Crystal & Symmetry & Functional & Mean electron mass [m_e] \\
\hline
barium calcium titanium oxide (BaCaTi$_2$O$_6$) & Cmcm & revPBE & 0.61 \\